Simulation summary

Task: estimate the revPBE result for Pb2TiSnO6 [No. 107] (+1.5% biaxial strain in the (001) plane).
Answer: average volume per atom 16 Å³ per atom

Task: estimate the MACE-MPA-0 (machine-learned potential) result for CuGaAsCl [No. 9].
Answer: average volume per atom 24 Å³ per atom